{"compound": "HfSnO4", "space_group": "P-4m2", "method": "PBE", "calculated Eg (direct) [eV]": 1.854}
{"compound": "2H delafossite AuAlO2", "system": "-1% (0001) biaxial strain", "method": "GLLB-SC", "calculated Eg (direct) [eV]": 2.725}